Computed values

crystal & space group & system & theory & remark & E$_{form}$ [eV/atom] & expt. \\
\hline
Zr3GeSi2N8 & Pm & - & DFT (PBEsol) & - & -1.00 & - \\
NbW$_2$C$_3$ & P6$_3$/mmc & - & r2SCAN meta-GGA & - & -0.14 & - \\
beryllium bromide & P3$_1$21 & - & DFT (PBE) & - & -1.05 & BeBr2 (Ibam): formation enthalpy -84.5 kcal/mol (298 K) \\
Zn$_2$SeTe & R-3m & - & DFT (PBE) & - & -0.27 & - \\
zinc-blende ScN & F-43m & - & DFT (PBE) & - & -1.61 & ScN (Fm-3m): formation enthalpy -284.5 kJ/mol (single crystal, 298 K) \\
NbW$_2$MoS$_8$ & Pmm2 & - & optB86b-vdW & doubtful: it includes the strain energy of another functional's geometry & -1.05 & - \\
CoCu$_2$Sn & P-6m2 & - & rSCAN & not the ground state; doubtful: it includes the strain energy of another functional's geometry & 0.52 & - \\
BaCaMg$_4$As$_4$ & P2/m & - & DFT (PBE) & doubtful: it includes the strain energy of another functional's geometry & -0.94 & - \\
rock-salt RbCl & Fm-3m & - & PBE+D3(BJ) & - & -2.11 & formation enthalpy -430.5 kJ/mol (298 K) \\
LiNbO2 & P3m1 & - & DFT (PBE) & - & -2.16 & - \\
wurtzite AlSb & P63mc & started as wurtzite & SevenNet-0 (machine-learned potential) & - & -0.19 & AlSb (F-43m): formation enthalpy -12.034 kcal/mol (298 K) \\
Ti$_3$Co$_2$Ni$_2$Si$_5$ & Pmm2 & - & r2SCAN meta-GGA & doubtful: it includes the strain energy of another functional's geometry & -0.55 & - \\
Ru$_{11}$Ni & P-6m2 & - & PET-OMat-S (machine-learned potential) & - & 0.02 & - \\
SrAl2ZrO6 & R32 & - & LAK & doubtful: it includes the strain energy of another functional's geometry & -3.31 & - \\
SnTiSe$_4$ & I-4 & - & DFT (PBE) & - & -0.58 & - \\
HgZnSeTe & R3m & - & PET-MAD-S 1.6 (machine-learned potential) & - & -0.46 & - \\
D023 titanium trialuminide & - & - & optB88-vdW & - & -0.42 & TiAl3 (DO22, I4/mmm): formation enthalpy -146.4 kJ/mol (298 K) \\
Ge$_2$HfTiO$_6$ & Fm-3m & - & r2SCAN meta-GGA & - & -2.24 & - \\
KInF4 & I-4m2 & - & DFT-LDA & doubtful: it includes the strain energy of another functional's geometry & -2.66 & - \\
KNaTa$_2$Se$_6$ & P4/mmm & - & SevenNet-l3i5 (machine-learned potential) & - & -0.70 & - \\
InGa$_2$P$_3$ & Cm & - & PET-MAD-S 1.6+D3(BJ) (machine-learned potential) & - & -0.43 & - \\
Cs$_4$ZrSnI$_{12}$ & R-3m & - & MS2 & doubtful: it includes the strain energy of another functional's geometry & -1.29 & - \\
Hf$_3$WSi$_8$ & Amm2 & - & PET-OMat-S (machine-learned potential) & - & -0.39 & - \\
Zr$_4$V$_4$W$_3$Re & C2/m & - & MS2 & doubtful: it includes the strain energy of another functional's geometry & -0.17 & - \\